We ran HSE06 on r²SCAN geometries on Mo interstitial in a-TeO$_2$ (Fermi level at mid-gap) (remark: not checked against measurements; a learned potential made the glass; no lower charge was tried) and found that its most stable charge state is 3 e.
We ran r²SCAN ΔSCF on r²SCAN+rVV10 geometries on a surface Ta atom (bonded to 5 N, and to Zn and C of the adsorbate; 0.6 Å below the adsorbate-free surface's top heavy atom; one of 2 alike) beside intact adsorbed ZnEt2 on adsorbate-free cubic-phase TaN(100) with structural distortion (coverage 0.65 per nm²) (remark: its lab check passed, but had no case like this; the thin slab distorts; the surface is metastable, as it has a lower form; the slab is probably too thin, so it may be 0.4 eV off; its calibration, in a metal, may not carry over) and found that its core-level Ta 4f7/2 binding energy (from the Fermi level, calibrated to one measured line) is 23.86 eV.
We ran r2SCAN on a Ga atom (bonded to 4 O; 2.90 Å from the defect) at interstitial H (charge -1; as H on metal; nearest metals Ga at 1.6 Å, Ga at 2.9 Å, In at 3.4 Å, In at 3.4 Å and Ga at 3.5 Å) in a-In-Ga-O (cation ratio In:Ga = 1:5) (remark: such values missed their lab check; a learned potential made the glass; usually not the lowest form at this charge) and found that its quadrupole coupling C_Q of ⁷¹Ga is -16.9 MHz and its field-gradient asymmetry η is 0.81.
When K$_{\mathrm{i}}$ in cubic Al$_8$SbAs$_7$ (F$\bar{4}$3m) (an ordered alloy) is calculated with HSE06 + a hydrogenic model with r²SCAN's band mass (remark: a lower state may be missing; this method missed its lab check), the transition level above valence band (+1/0) is 1.63 eV and the transition level below conduction band (+1/0) is 0.03 eV.
We ran RPBE + harmonic transition-state theory on rescaled rev-vdW-DF2 geometries and vibrations on F migration at Mo(100) (toward the bulk) (the most weakly bound atom of an adsorbed layer of 10.1 F atoms/nm² (8 per cell), with the others left on the surface, from its most stable site on the surface to that up to 2.15 Å deep) (remark: not checked against measurements; a lower route may have been missed; the saddle leads to a state with another adatom moved) and found that its log10 of the rate constant in s⁻¹ (200 °C) is -33.3, its log10 of the rate constant in s⁻¹ (300 °C) is -25.2 and its log10 of the rate constant in s⁻¹ (400 °C) is -19.6.
When an O atom (of a hydroxyl; neighbours In at 2.22 Å (which has 6 O), In at 2.25 Å (6 O), In at 2.27 Å (6 O); H at 0.985 Å; 0.98 Å from the defect) at interstitial H (charge +1; as a hydroxyl; nearest metals In at 2.4 Å, In at 2.7 Å, In at 2.8 Å, In at 2.9 Å and In at 3.7 Å) in amorphous In2O3 (1 eV broadening, energy scale calibrated to ZnO's measured peak) is calculated with LAK with a full core hole on r²SCAN geometries (remark: not checked against measurements; a learned potential made the glass), the peak cross-section of the O K-edge absorption (1st of 2 peaks) is 1.12 Mb and the peak cross-section of the O K-edge absorption (2nd of 2 peaks) is 0.83 Mb.
We ran DD-r²SCAN on O$_{\mathrm{i}}$ in cubic yttrium(III) oxide (Ia$\bar{3}$) (net spin 1 μB at charge -1 and 0 μB at charge -2) (remark: one charge is never the lowest (negative U); the host also self-traps holes; such values missed their lab check) and found that its vertical emission energy if radiative (hole capture at charge -2) is 0.97 eV and its vertical photoionization energy (hole release from charge -1) is 4.14 eV.
When Sc-N bond breaking by HF(aq) in ScN modeled as a ScF$_2$(H$_2$O)-NHSc(OH)$_2$(H$_2$O) cluster (3 further explicit waters, etchant at 1 mol/L, a path on which the metal first binds the new group) is calculated with ωB97M-V/C-PCM//B3LYP-D4 (remark: this method missed its lab check; the metal has fewer neighbors than in many solids, so may react far more easily than its film; the metal may hold too few waters; ωB97M-V's barriers on metals are below measured ones; forms with a further bridge, which can be much lower, were left out), the Gibbs energy barrier at 25 °C (largest rise from the reactants or any minimum reached first) is 57.8 kJ/mol and the log10 of the Eyring rate per bond in s⁻¹ (25 °C, 1 mol/L of etchant) is 2.7.
When Cl-covered buckled-dimer Si$_{0.5}$Ge$_{0.5}$(100)-p(2×2) (1.6 Cl per nm², starting from the bare surface) (1.23 nm² cell) is calculated with RPBE//r²SCAN+rVV10 (remark: one random arrangement of the alloy; r2SCAN+rVV10 missed its lab check on level shifts), the shift of the vacuum level from the unmodified surface (against the potential deep in the slab) is 0.36 eV.
We ran PBEsol ΔSCF on r²SCAN+rVV10 geometries on a C atom (bonded to 3 H and N; one of 6 alike) of intact adsorbed SiH(NMe2)3 on hydroxylated monoclinic ZrO$_2$($\bar{1}$11) surface (4.5 bridging OH/nm²) (coverage 0.75 per nm²) (remark: not checked against measurements; a bond of the surface opens) and found that its core-level C 1s binding-energy shift (relative to C bonded to 3 H and N in gaseous SiH(NMe2)3) is -0.63 eV.
We ran HSE06 on r²SCAN geometries on Si:Ti (Fd-3m, 3.12 at.% substitutional, N_Ti = 1.5×10²¹ cm⁻³) (periodic array of neutral dopants, at the undoped r2SCAN lattice, no spin-orbit coupling) (remark: not checked against measurements) and found that its shift of the valence band edge on doping (aligned at the host's cores) is -0.205 eV, its spectral weight kept by the valence band edge is 85 %, its share of the valence band edge on Ti is 20 %, its shift of the conduction band edge on doping (aligned at the host's cores) is -0.120 eV, its spectral weight kept by the conduction band edge is 66 % and its share of the conduction band edge on Ti is 40 %.
We ran HISS on an O vacancy near the HfO$_2$/SiO$_2$/Si$_{0.75}$Ge$_{0.25}$(001) interface (Si$_{0.75}$Ge$_{0.25}$ strained to Si) (1.2 Å into the amorphous SiO2 from interface 1, the upper (001) face of Si0.75Ge0.25 against SiO2, total charge 0, reaction: Si-Si + HF → Si-F + H-Si) (remark: one path at one site in one model; may include a change elsewhere in the stack; not checked against measurements) and found that its forward barrier is 0.95 eV, its reverse barrier is 3.83 eV and its reaction energy (final less initial state) is -2.87 eV.
When an additional Ir atom in organosilicate glass (SiCOH) containing one CH3 group for every three Si (charge +1, mean over cells) is calculated with PBEsol on r²SCAN geometries (remark: not checked against measurements; the glass is a bond-switching model; a saddle is unconfirmed; a lower path may be missing; an electronic state is unsure), the barrier to migrate 10 Å from its lowest site is 4.24 eV.
We ran TASK on r²SCAN geometries on In-doped ZnTe (F-43m, 6.25% of Zn sites substituted, 1.1×10²¹ cm⁻³) (periodic array of neutral dopants, at the undoped r2SCAN+rVV10 lattice, no spin-orbit coupling) (remark: not checked against measurements; one dopant per cell can't show mixed charge states) and found that its number of free carriers per dopant in the host's bands is 0.00.
We ran r²SCAN+rVV10//rev-vdW-DF2 on H loss from adsorbed (CH3)2NNH2 to give CH3N(CH2)NH2* and H* on Ru(0001) after preadsorption of 1.9 C5H5 per nm² (periodic surface cell of 1.59 square nanometres) (remark: the same calculation in rev-vdW-DF2 missed its lab check on clean surfaces' barriers; any barrier to entering the layer is left out) and found that its energy of the transition state relative to the gas-phase reactant is -0.82 eV.
We ran PBEsol on r²SCAN geometries on lanthanum diffusion via vacancies in cubic RhAl (rhodium aluminide) (Pm$\bar{3}$m) (on Rh's site, paired with a vacancy of Rh) (remark: the same calculation in r2SCAN missed its lab check; may not be converged with the cell's size; an upper bound) and found that its activation energy of diffusion at a fixed vacancy concentration is 2.73 eV.
When C diffusing outward at the Ni-terminated δ-phase Ni$_2$Si(100) surface (axes b < a < c, 1.9 C atoms/nm², from its most stable site 2.15 to 4.3 Å deep to that up to 2.15 Å deep) is calculated with r²SCAN+rVV10 + harmonic transition-state theory on rescaled rev-vdW-DF2 geometries and vibrations (remark: not checked against measurements; the saddle leads to a state with a displaced host atom), the log10 of the rate constant in s⁻¹ (200 °C) is 5.9, the log10 of the rate constant in s⁻¹ (300 °C) is 7.1 and the log10 of the rate constant in s⁻¹ (400 °C) is 8.0.
When the recoil ejection of H from the surface of H-terminated Si(100)-(2×1) (one H per dimer atom) after addition of 1.7 HCl per nm² (kick along the outward normal to the H atom, which has 1 H-Si bond to the surface and lies 0.56 Å below the highest atom, 1.18 nm² cell at 0 K, one trajectory after a recoil of 3.701 eV) is calculated with r²SCAN molecular dynamics, the gain in potential energy (at 2.14 fs) is 1.11 eV, the gain in potential energy (at 4.95 fs) is 2.49 eV, the gain in potential energy (at 9.2 fs) is 3.12 eV and the gain in potential energy (at 15.3 fs) is 3.38 eV.
We ran DD-PBE0 on HSE06 geometries on Cr$_{\mathrm{Ti}}$ in rutile (titania) (charge 0, spin 1, about C2 symmetry, nucleus: O with 2 Ti at 1.90 to 2.01 Å and 1 Cr at 1.93 Å, 1.93 Å from the atom with the most spin, mean of 2 alike) and found that its isotropic ¹⁷O hyperfine coupling a is 1.94 MHz, its axial ¹⁷O hyperfine coupling b (A∥ = a + 2b) is -2.06 MHz, its quadrupole coupling eQVzz/h of ¹⁷O is -2.62 MHz and its net spin on the atom (in its Voronoi cell) is 0.009 electrons.
We ran HSE06-D3(BJ)//r²SCAN+rVV10 on the etch step *AlF + *O + HF(g) + HF(g) → *AlF-F + *O-H + HF(g) (HF splitting its H-F bond over AlF and O, with a second HF as the proton's relay) on amorphous Al$_2$O$_3$ with 7.2 × 10¹⁴ F atoms/cm² (at a site with one Al that starts bonded to F at 1.78, O at 1.80, O at 1.88, O at 1.88 and O at 1.88 Å, 1.11 nm² cell) (remark: one patch of a glass that a learned potential made; one site of one small amorphous model; the surface is metastable, as it has a lower form) and found that its lowest unoccupied level of the slab (after the step, with any gaseous product gone, relative to vacuum) is -4.17 eV.
When the loss of H⁺ from [Ta(C$_6$H$_5$O$_7$)(OH)$_3$]⁻ to give [TaO(C$_6$H$_5$O$_7$)(OH)$_2$]²⁻ in aqueous solution (ligand, in any protonation state: citrate) is calculated with PBE0-D3(BJ)/SMD//B3LYP-D4 with 12 explicit outer waters (remark: the same calculation in ωB97M-V/SMD missed its lab check; the method's mean absolute error on like measurements is 2.2 log units), the pKa at 25 °C is 5.8.
When one H2 molecule in Hf$_2$Si$_2$O$_5$N$_2$ in the amorphous state (at one cell's bottleneck, in a ring of 3 Hf, 2 Si, 1 N and 4 O atoms, centred 1.57 Å from the nearest atom of the undisturbed glass, closest contact H to O 1.69 Å) is calculated with r²SCAN+rVV10 (remark: not checked against measurements; a learned potential made the glass; bonds of the glass change), the barrier to permeation (highest point of the easiest path through the glass, relative to the free gas) is 1.67 eV, the barrier to diffusion (highest point of the easiest path through the glass, relative to the lowest site) is 1.96 eV and the zero-point correction to the barrier to permeation is 0.20 eV.
We ran r2SCAN on polar orthorhombic (Pca21) Hf0.25Zr0.75O2 with Mg on 6.25% of the cation sites and compensating vacancies on 3.12% of the O sites (stress-free, one quasi-random Zr23Hf7Mg2O62 cell, uniform polarization reversal with oxygen crossing the cation planes, through Pbcm) (remark: the same calculation in r2SCAN+rVV10 missed its lab check; real films switch at far lower fields) and found that its intrinsic coercive field from the path's steepest slope (forward) is 19.2 MV/cm and its intrinsic coercive field from the path's steepest slope (backward) is 14.0 MV/cm.
We ran r2SCAN on orthorhombic IrSi (iridium monosilicide) (Pnma) (MnP-type structure, axes b < a < c, in tension along [001], other stresses relaxed) and found that its transverse strain (along [100], at 15% tensile strain) is -1.7 %, its transverse strain (along [100], at 17.5% tensile strain) is -2.0 %, its transverse strain (along [100], at 18.8% tensile strain) is -2.2 % and its transverse strain (along [100], at 20% tensile strain) is -2.4 %.